amorphous Hf82Lu18 oxynitride with 50% N | r²SCAN+rVV10 (remark: a learned potential made the glass) | k_min(300 K) in the Cahill-Pohl model 0.88 W/m·K | κ_min (Cahill-Pohl, high-T limit) 0.97 W/m·K | P-wave velocity V_P 4.78 km/s | transverse speed of sound 2.48 km/s
amorphous Si57H43 at 1.873 g/cm³ | r²SCAN+rVV10 (remark: a learned potential made the glass) | k_min(300 K) in the Cahill-Pohl model 1.0 W/m·K | κ_min (Cahill-Pohl, high-T limit) 1.2 W/m·K | P-wave velocity V_P 6.06 km/s | transverse speed of sound 3.39 km/s
a-Nb2O5-La2O3-Bi2O3-SiO2 (molar ratio 61.9:17.1:11.4:9.5) | r²SCAN+rVV10 (remark: a learned potential made the glass) | k_min(300 K) in the Cahill-Pohl model 0.75 W/m·K | κ_min (Cahill-Pohl, high-T limit) 0.80 W/m·K | P-wave velocity V_P 4.10 km/s | transverse speed of sound 2.24 km/s
a-Te59Ge41 | r²SCAN+rVV10 (remark: a learned potential made the glass; its conductivities tend to be high) | k_min(300 K) in the Cahill-Pohl model 0.29 W/m·K | κ_min (Cahill-Pohl, high-T limit) 0.29 W/m·K | P-wave velocity V_P 2.53 km/s | transverse speed of sound 1.38 km/s